First-principles data

compound & system & method & remark & QTAIM charge on the reacting O atom at the transition state [e] & QTAIM charge on the reacting H atom at the transition state [e] & QTAIM charge on the reacting Si atom at the transition state [e] & QTAIM charge on the reacting N atom at the transition state [e] \\
\hline
OH-functionalized amorphous SiO₂ (4.1 groups/nm²) & reaction O-H* + SiMe(NMe2)3 → O-SiMe(NMe2)2* + HNMe2 (first ligand exchange), simulation box cross-sectional area: 1.45 nm2 & r2SCAN+rVV10 & one patch of a glass that a learned potential made; charges from the smooth valence density & -1.56 & 0.54 & 2.98 & -1.40 \\